Simulation summary

Compound, Symmetry, Theory, Field gradient Vzz (Li) [×10²¹ V/m²], Field gradient's asymmetry (Li), Quadrupole coupling size (Li) [MHz], Highest NQR line (Li) [MHz], Field gradient Vzz (Fe) [×10²¹ V/m²], Field gradient's asymmetry (Fe)
LiYbFeF6, P-1, r2SCAN+U, -0.048, 0.26, 0.047, 0.024, 15.5, 0.13